First-principles data

| Compound | Symmetry | Method | Result |
|---|---|---|---|
| BaLi$_{2}$Si | Pmmn, no. 59 | DFT-r2SCAN | interband part of Im ε(ω) at a photon energy of 0.5 eV 0.68; interband part of Im ε(ω) at a photon energy of 0.75 eV 2.0; interband part of Im ε(ω) at a photon energy of 1 eV 2.9; interband part of Im ε(ω) at a photon energy of 1.25 eV 6.7; interband part of Im ε(ω) at a photon energy of 1.5 eV 16; interband part of Im ε(ω) at a photon energy of 2 eV 14 |
| BaCdF$_{7}$Ga | C2/c, no. 15 | DFT-HSE06 | computed direct gap E$_{g}$^dir 6.85 eV; computed band gap in the presence of spin-orbit coupling 6.84 eV |
| Br$_{9}$Cs$_{3}$Y$_{2}$ | R-3c, no. 167 | DFT-HSE06 | computed direct gap E$_{g}$^dir 5.09 eV; computed band gap in the presence of spin-orbit coupling 5.06 eV |
| CoTa$_{2}$Ti$_{2}$ | I4/mmm, no. 139 | DFT-r2SCAN | n(Ti 3d) per atom summed over filled states 2.9; normalized first moment of the occupied Ti 3d projected density of states about E$_{F}$ -1.57 eV; n(Ta 5d) per atom summed over filled states 4.1; normalized first moment of the occupied Ta 5d projected density of states about E$_{F}$ -1.80 eV; n(Co 3d) per atom summed over filled states 7.8; normalized first moment of the occupied Co 3d projected density of states about E$_{F}$ -2.29 eV |
| Al$_{2}$TaTi$_{3}$ | P-3m1, no. 164 | DFT-r2SCAN | Ti–Al nearest-neighbor distance 2.64 Å; Ti–Ta nearest-neighbor distance 2.74 Å |
| CaMg$_{3}$O$_{12}$Si$_{4}$ | C2, no. 5 | DFT-r2SCAN | m$_{e}$* along c 0.45 m0; electron m* (∥ b) 0.48 m0; effective electron mass along a* 0.49 m0 |
| Br$_{5}$ClV$_{2}$ | P1, no. 1 | r2SCAN+U+rVV10 | CBM effective mass 12.00 m0 |
| N$_{4}$Ti$_{3}$V$_{2}$ | C2/m, no. 12 | DFT-HSE06 | computed band gap 0.00 eV |